Q: What does r²SCAN give for La5Y3S8 (R-3m)?
A: The ΔEf is -2.4 eV per atom.

Q: What does r²SCAN shifted to the HSE06 gap give for Na2AsH (I4mm)?
A: The long-wavelength limit of the optical refractive index n∞ is 2.16, the high-frequency dielectric constant is 4.68, the n at 589 nm is 2.42, the long-wavelength refractive-index anisotropy is 0.224, the birefringence Δn at 589 nm is 0.423 and the direct absorption onset at α = 1 μm⁻¹ is 1.74 eV.

Q: What does r²SCAN give for Sc2CuAl8 (P4/mmm)?
A: The ε″ (interband, 0.5 eV) is 52, the ε″ (interband, 0.75 eV) is 42, the ε″ (interband, 1 eV) is 26, the ε″ (interband, 1.25 eV) is 19, the ε″ (interband, 1.5 eV) is 25 and the ε″ (interband, 2 eV) is 25.

Q: What does r²SCAN give for Ru2RhAl3 (P4/mmm)?
A: The real part of the relative permittivity at 633 nm is -1.1 and the imaginary part of the dielectric constant at a wavelength of 633 nm is 7.3.